r2SCAN+U gives V2O4(OH) (C2/m) a dE_g/dP of 23.6 meV/GPa, a calculated hydrostatic deformation potential of the gap (dE_g/dlnV) of -1.32 eV, a calculated slope of the minimum direct gap vs. ln(V/V_0) of -1.30 eV, a d ln M/d ln V of 0.26 and a K of 55.9 GPa.